* monoclinic Mg2MnB6 (space group No. 12): SevenNet-0 (machine-learned potential) volume 8 Å³/atom